Simulation summary

glassy Si36.36N18.18O45.45, Ga_Si defect by HSE06 (remark: this method failed its lab check in oxides; a learned potential made the glass; HSE06 spreads holes too much in silica; often metastable; the carrier often lies away from the defect) -> standard deviation of the thermodynamic transition level ε(-1/-2) with respect to the VBM, over sites 1.07 eV
glassy Al0.83Hf0.17O0.744N0.561 by r2SCAN+rVV10 (remark: a learned potential made the glass; this method failed its lab check; its conductivities tend to be low) -> harmonic (Allen-Feldman) thermal conductivity at 600 K 1.37 W m⁻¹ K⁻¹
amorphous B41Al40Si19 oxide by r2SCAN+rVV10 (remark: a learned potential made the glass) -> gravimetric density 2.472 g/cm3, Young's modulus E 83.233 GPa, mean cationic coordination number ⟨CN⟩ 3.806, average bond length d_avg 1.623 angstrom, per-atom formation energy -2.860 eV atom⁻¹
glassy Si0.62Ca0.38O1.219N0.268 by r2SCAN+rVV10 (remark: a learned potential made the glass) -> cv (harmonic, 100 K) 0.272 J/(g K), cv (harmonic, 150 K) 0.425 J/(g K), cv (harmonic, 200 K) 0.547 J/(g K), cv (harmonic, 250 K) 0.644 J/(g K), cv (harmonic, 300 K) 0.723 J/(g K), cv (harmonic, 400 K) 0.838 J/(g K)
glassy 54ZrO2·27HfO2·19TiO2 by r2SCAN+rVV10 (remark: a learned potential made the glass) -> high-frequency dielectric constant ε∞ 4.78, εs 22.4
amorphous Ta55Al34Ba11 oxide by r2SCAN with HSE06's shift (remark: a learned potential made the glass) -> calculated Eg (Tauc) 4.898 eV, real part of the refractive index at 633 nm 1.886
amorphous Co59Ni22Hf19 by r²SCAN (remark: a learned potential made the glass; some cells are partly ordered) -> cv (harmonic, 500 K) 0.298 J/(g K), cv (harmonic, 600 K) 0.300 J/(g K)
glassy Ag24Si10Sb13Se53 by r2SCAN+rVV10 (remark: a learned potential made the glass; its conductivities tend to be high) -> Cahill minimum lattice thermal conductivity at 300 K 0.34 W m⁻¹ K⁻¹, high-temperature amorphous limit of thermal conductivity (Cahill–Pohl) 0.34 W m⁻¹ K⁻¹, longitudinal acoustic (LA) sound velocity vLA 2.71 km s⁻¹, vT 1.33 km s⁻¹